DFT results

## RhAl$_{2}$ [Fm-3m, cubic]
HSE06 results
electronic density of states near the Fermi level (within about 0.4 eV): 0.376 states/eV per atom

## Be3Zn3SeTe5 [P3m1], I substituting for Te (site 5 of 5), 1 in 15
BEEF-vdW results
remark: doubtful
total spin magnetic moment of the cell: 0.232 μB
maximum local spin moment: 0.024 μB

## MoB [C2/c]
r²SCAN results
a: 3.147 Å
unit-cell parameter b: 8.489 Å
lattice parameter c: 3.084 Å

## chalcopyrite CdGeP2 [I-42d], Rh substituting for Cd, 1 in 8
r²SCAN results
ΔE$_{sub}$: 0.4 eV

## Y$_{3}$CuAl$_{3}$ [P-1, triclinic], point defect V$_{\mathrm{Al}}^{0}$ (next to 2 Al), 28-site supercell
PBEsol results
electronic density of states near the Fermi level (within about 0.4 eV): 0.935 states/eV per atom

## AlB2-type manganese diboride, point defect Li$_{\mathrm{Mn}}$, on 1 of 8 sublattice sites
r²SCAN+rVV10 results
remark: not the ground state
electronic density of states near the Fermi level (within about 0.4 eV): 0.290 states/eV per atom
near-E$_{F}$ spin polarization: -0.57 %
total spin magnetic moment of the cell: 14.59 μB
maximum local spin moment: 2.908 μB

## HfNiGe [F-43m, cubic]
PBEsol results
second-order elastic constant C$_{44}$: 92.64 GPa
polycrystalline Poisson's ratio ν (Hill average): 0.261
speed of sound (longitudinal, polycrystalline): 5.119 km/s
transverse elastic wave velocity in the polycrystal: 2.912 km/s
elastic Debye temperature θ$_{D}$: 380.9 K

## TaMoN [P4/nmm, tetragonal], point defect Zr$_{\mathrm{Ta}}$, on 1 of 8 sublattice sites
PET-MAD-S 1.6 (machine-learned potential) results
ΔE$_{sub}$: -1.2 eV

## CoNi2Ga3 [P4/mmm], (101) surface, 10.7 Å film
r²SCAN+rVV10 results
electronic density of states near the Fermi level (within about 0.2 eV): 0.515 states/eV per atom

## Hf$_{2}$Co$_{3}$Si$_{4}$ [P2$_{1}$/c, monoclinic], (001) face, thickness t = 7.2 Å
HSE06 results
vacuum work function: 4.5 eV

## CaPd$_{2}$GeSi [P4/nmm, tetragonal], point defect V$_{\mathrm{Pd}}^{0}$ (5-fold site), 30-site supercell
PBEsol results
electronic density of states near the Fermi level (within about 0.4 eV): 0.480 states/eV per atom

## ordered Si$_{0.5}$Ge$_{0.25}$Sn$_{0.25}$ [Fmm2, orthorhombic], (110) face, H-passivated thin film, t = 13.0 Å
r²SCAN+rVV10 results
VBM depth below vacuum: 4.5 eV

## calcite-type ytterbium orthoborate, point defect V$_{\mathrm{B}}^{0}$, 40-site supercell
PBEsol results
remark: 4f levels left out; 4f moments left out
total spin magnetic moment of the cell: 2.999 μB
maximum local spin moment: 0.544 μB

## SrPt$_{2}$B [P3$_{2}$12, trigonal], point defect Ga$_{\mathrm{B}}$, on 1 of 9 sublattice sites
r²SCAN results
ΔE$_{sub}$: -0.3 eV

## Sn2Ge4SeTe5 [Pm], neutral Te vacancy (site 5 of 5), 48-atom cell, from the pure elements
PBEsol results
remark: doubtful
defect formation energy: 1.4 eV

## NbNi$_{3}$, (001) thin film, approximately 14 Å thick, with Sn on the outermost Nb sites
PBEsol results
calculated E$_{gap}$: 0.0 eV

## ScNiP [Pnma, orthorhombic], (010) face, thickness t = 5.6 Å
r²SCAN results
γ$_{surf}$: 2.1 J m-2

## Rb$_{2}$ZrBr$_{6}$ [I4/m, tetragonal], point defect V$_{\mathrm{Br}}^{0}$ (5-fold site), 36-atom supercell, elemental reference states
LDA results
remark: doubtful: it includes the strain energy of another functional's geometry
defect formation energy: 3.6 eV

## InGa$_{2}$Al$_{3}$P$_{6}$ [R3, rhombohedral]
HSE06 results
calculated E$_{gap}$: 2.3 eV

## Cu$_{2}$Sn$_{3}$ [P6$_{3}$/mmc, hexagonal], (0001) face, thickness t = 18.8 Å
r²SCAN results
electronic density of states near the Fermi level (within about 0.2 eV): 0.339 states/eV per atom

## BaPtTe [P63/mmc], (11-20) surface, 9.2 Å film
HSE06 results
VBM depth below vacuum: 3.2 eV

## V$_{2}$WSi$_{2}$, (100) thin film, about 10 Å thick, orientation given in the ordered crystal's axes, with molybdenum in place of the outermost vanadium
r²SCAN results
electronic density of states near the Fermi level (within about 0.2 eV): 0.585 states/eV per atom

## Ti4MoCo3 [P4/mmm]
EAM (force field) results
lowest optical phonon frequency at Γ (imaginary shown as negative): 92.32 cm⁻¹

## Cr$_{4}$NiGaS$_{8}$ [I-4m2, tetragonal]
SCAN+rVV10 results
electronic density of states near the Fermi level (within about 0.4 eV): 0.296 states/eV per atom
near-E$_{F}$ spin polarization: -45.45 %
maximum local spin moment: 2.906 μB

## Hg$_{2}$NiTeO$_{6}$ [R-3, rhombohedral]
B3LYP results
remark: not the ground state
calculated largest gap near E$_{F}$: 2.060 eV
calculated HOMO-LUMO energy gap ΔE$_{HL}$: 2.060 eV
maximum local spin moment: 1.739 μB

## Mg$_{2}$GeSiN$_{4}$ [Pmn2$_{1}$, orthorhombic], point defect Bi$_{\mathrm{Si}}$, on 1 of 4 sublattice sites
CAM-B3LYP results
remark: doubtful
calculated largest gap near E$_{F}$: 3.815 eV

## Sr$_{6}$GeN$_{2}$ [C2/m, monoclinic], (010) face, thickness t = 10.5 Å
r²SCAN results
γ$_{surf}$: 0.4 J m-2

## Ti$_{4}$CuGaN$_{2}$ [P-6m2, hexagonal]
WC results
electronic density of states near the Fermi level (within about 0.4 eV): 0.574 states/eV per atom

## Bi$_{2}$TeSe$_{2}$ [Cm, monoclinic]
optB86b-vdW results
mixing energy relative to Bi$_{2}$Te$_{3}$ and Bi$_{2}$Se$_{3}$ in the R3m structure: -3.456 meV atom⁻¹

## SrIrZnSn [R3m, rhombohedral]
r²SCAN+SOC results
enthalpy of formation: -0.4 eV atom⁻¹

## Pd$_{2}$Al [I4/mmm, tetragonal], (001) face, thickness t = 14.8 Å
r²SCAN results
remark: doubtful
electronic density of states near the Fermi level (within about 0.2 eV): 0.347 states/eV per atom

## Sr2In2O5 [C2/m], (100) surface, 4.8 Å film
HSE06 results
γ$_{surf}$: 0.6 J m-2